According to r2SCAN molecular dynamics, the recoil ejection of Cu from the surface of Cu(100) without adsorbates (6.872 eV recoil of the topmost Cu atom (8 Cu-Cu bonds to the surface) at 25° to the outward normal, random open azimuth, 1.01 nm² supercell, 0 K, one trajectory) (remark: may be off, as the trajectory didn't conserve energy well) has an upward displacement of the Cu atom at 12.98 fs of 0.53 Å, an upward displacement of the Cu atom at 25.57 fs of 1.02 Å, an upward displacement of the Cu atom at 38.93 fs of 1.50 Å, an upward displacement of the Cu atom at 55.57 fs of 2.05 Å, an upward displacement of the Cu atom at 73.52 fs of 2.57 Å and an upward displacement of the Cu atom at 92.99 fs of 3.05 Å.